Simulation summary

According to r2SCAN meta-GGA, interstitial Zn (Zn(i)) in As7Te2Zn12 [C2/m] has a binding energy of a single interstitial Zn atom of 0.14 eV, a voltage on addition of one Zn atom of 0.07 V, a relaxation volume Ω_rel of an interstitial zinc atom of 24.9 Å3 and a difference in total cell magnetic moment (with minus without one interstitial Zn atom) of 0.00 μ_B.